Computed values

According to r2SCAN, YRuGe2 (Immm, orthorhombic) has an absorptive part of the interband relative permittivity at 3 eV of 13 and an absorptive part of the interband relative permittivity at 5 eV of 10.
At the r2SCAN level, CrNi5 (Cmmm, orthorhombic) shows an absorptive part of the interband relative permittivity at 3 eV of 16 and an absorptive part of the interband relative permittivity at 5 eV of 5.7.